First-principles data

We ran r2SCAN+U on Cr3CsO8Te (C2/m, No. 12) and found that its crystallographic density Dx is 4.01 g/cm^3 and its energy above the convex hull of competing phases is 43 meV atom⁻¹. We ran r2SCAN on As2HgLi2Na2 (P63/mmc, No. 194) (ISPIN = 1) and found that its formation energy is -0.5 eV atom⁻¹. We ran r2SCANh on Cl4CsLiZn (I-4, No. 82) and found that its formation energy is -1.9 eV atom⁻¹. When calcite-type VBO3 (R-3c) is calculated with r2SCAN+U fit to orders, the spin-wave bandwidth from exchange constants fitted to magnetic orderings is 43 meV, the Curie-Weiss temperature from energy mapping is 79 K and the magnon stiffness by total-energy mapping analysis is 43 meV Å². We ran HSE06 on cesium strontium bromide (CsSrBr3) (I4/mcm, No. 140) and found that its calculated electronic band gap is 5.7 eV. We ran r2SCAN on CoLi2Se2 (Pmma, No. 51) and found that its formation energy is -0.9 eV atom⁻¹. When Al2Co3Na3O9 (P321, No. 150) is calculated with r2SCAN+U, the formation energy is -2.0 eV atom⁻¹. When Li3N3O (R3m, No. 160) is calculated with r2SCANh, the calculated electronic band gap is 4.7 eV.